DFT results

Task: estimate the HSE06 result for FeIr4 in C2/m (remark: doubtful: it includes the strain energy of another functional's geometry).
Answer: ΔHf -0.1 eV/atom

Q: What does MS2 give for Pb7S5Se2 in R-3m (remark: doubtful: it includes the strain energy of another functional's geometry)?
A: The ΔHf is -0.5 eV/atom.

Q: What does MACE-MPA-0 (machine-learned potential) give for ordered HgSe0.125Te0.875 in Pmm2?
A: The ΔHf is -0.2 eV/atom.

Task: estimate the vdW-DF2 result for Ga4NAs2P in R3m (remark: doubtful: it includes the strain energy of another functional's geometry).
Answer: ΔHf -0.1 eV/atom

Task: estimate the r2SCAN result for MgCd4S3Se2 in R3m.
Answer: ΔHf -1.0 eV/atom

Task: estimate the PET-OMat-S (machine-learned potential) result for In3Ga2Sb4As in I-4m2.
Answer: ΔHf -0.1 eV/atom

Q: What does SevenNet-l3i5 (machine-learned potential) give for Mg3Al2O6 in R3m?
A: The ΔHf is -2.7 eV/atom.

Q: What does HSE06 give for Y3Sc2GaN6 in Pmm2?
A: The ΔHf is -1.6 eV/atom.

Task: estimate the HSE06 result for BaAs in P63/mmc (remark: doubtful: it includes the strain energy of another functional's geometry).
Answer: ΔHf -1.1 eV/atom

Task: estimate the r2SCAN result for Ga2InP2As in Pmm2.
Answer: ΔHf -0.4 eV/atom

Task: estimate the PBEsol result for K2Ag2CuPdS4 in Cm.
Answer: ΔHf -0.5 eV/atom

Task: estimate the TPSS result for Ti4Pd3Pt in Fmm2 (remark: doubtful: it includes the strain energy of another functional's geometry).
Answer: ΔHf -0.6 eV/atom

Task: estimate the optB88-vdW result for Mn2Pt3Al in P4mm (remark: doubtful: it includes the strain energy of another functional's geometry).
Answer: ΔHf -0.5 eV/atom

Task: estimate the LDA result for C2H5N3O3 in Cc (remark: doubtful: it includes the strain energy of another functional's geometry).
Answer: ΔHf -0.7 eV/atom

Task: estimate the PBEsol result for Pb2ZnTe3 in Immm.
Answer: ΔHf -0.3 eV/atom

Task: estimate the LDA result for Hf3PtS7Se in P3m1.
Answer: ΔHf -1.4 eV/atom

Q: What does PBEsol give for Mn2Fe2PtNi3 in C2/m?
A: The ΔHf is -0.1 eV/atom.

Task: estimate the r2SCAN result for Ba2SrTa2O8 in R-3m.
Answer: ΔHf -3.2 eV/atom

Q: What does r2SCAN give for Fe4Co8In3Ga in Pm-3m?
A: The ΔHf is -0.1 eV/atom.

Q: What does PET-OMAD-S (machine-learned potential) give for Ta2NbW2Si4 in C2/m?
A: The ΔHf is -0.3 eV/atom.

Q: What does PBEsol give for Cu4Si2SeSTe4 in Cm?
A: The ΔHf is -0.1 eV/atom.

Q: What does SOGGA11 give for ThBi in R-3m?
A: The ΔHf is -0.3 eV/atom.

Q: What does vdW-DF2 give for Ru7GeSi6 in P4/mmm (remark: doubtful: it includes the strain energy of another functional's geometry)?
A: The ΔHf is -0.1 eV/atom.

Task: estimate the r2SCAN result for InSbS3Se in P1.
Answer: ΔHf -0.3 eV/atom

Task: estimate the PBEsol result for MgCdHg2Te4 in P3m1.
Answer: ΔHf -0.4 eV/atom

Q: What does PBEsol give for Ge6SSeTe4 in Cm?
A: The ΔHf is 0.0 eV/atom.

Q: What does r2SCAN give for YTiTaO6 in P-31c?
A: The ΔHf is -3.5 eV/atom.

Task: estimate the PBEsol result for Zr4TiC2Se in P-6m2.
Answer: ΔHf -0.8 eV/atom

Task: estimate the rev-vdW-DF2 result for NbTi3Se6Te2 in P3m1.
Answer: ΔHf -0.9 eV/atom

Task: estimate the HSE06 result for CdSn2S3 in Cmmm (remark: doubtful: it includes the strain energy of another functional's geometry).
Answer: ΔHf -0.4 eV/atom

Q: What does HSE06 give for scandium monosilicide (ScSi) in Pnma?
A: The ΔHf is -0.9 eV/atom.

Task: estimate the PET-MAD-S 1.6 (machine-learned potential) result for Cd4ZnS5 in R3m.
Answer: ΔHf -0.8 eV/atom